crystal, symmetry, case, theory, remark, result
Cs₃H₂F, "P3̄m1, trigonal", "neutral Cs monovacancy (next to 6 H), 24-atom cell, from the pure elements", PBEsol, -, formation energy 2.85 eV
W₃MoSeTe₇, "P3m1, trigonal", "neutral W monovacancy (site 2 of 3), 36-atom cell", r2SCAN, doubtful, net spin moment of the cell 0.454 μB; largest spin moment on one atom 0.135 μB
SrBiSe2F, -, "Si substituting for Bi in a sheet, 1 in 4", LDA, doubtful, net spin moment of the cell 0.115 μB; largest spin moment on one atom 0.021 μB
beta-KP₂BiSe₆, -, "Ge atom occupying a Bi lattice site, 1 in 4", HSE06, -, computed widest gap near the Fermi level 1.707 eV; computed gap between filled and empty levels 0.920 eV; net spin moment of the cell 1 μB; largest spin moment on one atom 0.189 μB